Calculated properties

the reaction Nb(CO)* → Nb* + CO* on Si-terminated NbSi2(10-12) / rev-vdW-DF2 / Nb-C distance in the transition state (breaking bond): 2.93 Å / magnitude of the transition state's imaginary frequency (rigid slab): 50 cm-1 / net Bader charge on the adsorbate in the transition state: 0.21 e / zero-point correction to the forward barrier: 0.00 eV